Calculated properties

formula; space group; case; method; E_form [eV atom⁻¹]; experiment
NiRuCl6; P312; -; r²SCAN+U; -0.83; -
La4Rh3; I-43d; -; DFT-r2SCAN; -0.74; -
Ra2AgSb; Fm-3m; -; r²SCAN+rVV10; -0.75; -
ScZrCoNi; F-43m; -; DFT-PBE; -0.39; -
cubic Cs3Sb; Fm-3m; -; DFT-PBE; -0.34; -
V8Ir; R-3; no spin; DFT-r2SCAN; -0.28; -
Ba5Al5Sn; P-6m2; -; DFT-r2SCAN; -0.44; -
Cr2Nb4O13; C2/m; -; r²SCAN+U; -2.75; -
Mg2NiN2; I4/mmm; -; DFT-PBE; -0.37; -
Li2BaTiSe4; Fddd; no spin; DFT-PBE; -1.39; -
TeO3; R-3; -; r²SCAN+rVV10; -0.94; TeO3 (R-3c): formation enthalpy -352 kJ/mol
Li2SnSe3; Cc; -; optB86b-vdW; -0.83; -
Mg2Rh5GeB2; P4/mbm; -; DFT-PBE; -0.64; -
KNO; P21/c; -; r²SCANh; -0.83; -
K3Ta2W2O12; P4/mmm; -; DFT-r2SCAN; -2.63; -
μ-W6Fe7; -; -; DFT-PBE; -0.03; -